Computed values

Formula	System	Functional	r_min(Au–O), charge state q = +4 [Å]	r_min(Au–O), charge state q = +3 [Å]	r_min(Au–O), charge state q = +2 [Å]	r_min(Au–O), charge state q = +1 [Å]
zircon (ZrSiO₄)	Auᵢ defect	DD-RSH-CAM	1.94	1.93	2.01	2.04